Q: What does HSE06+D3(BJ) give for lithium fluorosulfonate (LiSO3F) in C2/m (+1.5% biaxial strain in (001), no Poisson relaxation)?
A: The calculated E_gap is 8.1 eV.

Task: estimate the r2SCAN+rVV10 result for BSF in R3m.
Answer: calculated E_gap 4.2 eV

Task: estimate the mBEEF result for Ba2TiSnSe6 in Fm-3m.
Answer: calculated E_gap 0.0 eV

Q: What does LC-ωPBE give for NaCdSb in P6_3/mmc?
A: The calculated E_gap is 5.0 eV.